First-principles data

DFT-r2SCAN gives Ir on Hf's site in monoclinic HfO2 [P21/c] (net spin 1 μB at charge 0 and 0 μB at charge -1) (remark: such barriers missed their lab check, and real ones can be far lower) a classical thermal barrier for electron capture from the 1D configuration-coordinate model, starting charge state 0 of 0.86 eV and a Marcus barrier for electron capture in charge state 0 of 0.94 eV.